DFT results

[r²SCAN+D4] LiTa2S6 in #162, (10-10)-oriented surface: work function Φ = 5.79 eV
[r2SCAN] NbPtAl in #74, (121)-oriented surface: work function Φ = 4.44 eV
[r2SCAN] HfZr2C3 in #12, (131)-oriented surface: work function Φ = 4.08 eV
[r2SCAN] VIr4Be3 in #59, (111)-oriented surface: work function Φ = 5.03 eV